Computed values

Crystal, Space group, Case, Theory, Result
CaPtH4, Immm, "(100) surface, 11.6 Å film", DFT-LDA, VBM depth below vacuum 5.41 eV
InNbO4, C2/m, "(110) surface, 11.1 Å film", r2SCAN meta-GGA, γ_surf 0.76 J/m2